First-principles data

With LDA, we obtain for a 3-layer stack of InSe in AbbA CaaC AccA stacking (atomic planes listed from the bottom, A/B/C for anions and a/b/c for cations) (remark: not checked against measurements) an energy of the valence band top measured from the vacuum level above of -5.642 eV and a conduction band edge with respect to the vacuum level above the slab of -4.809 eV.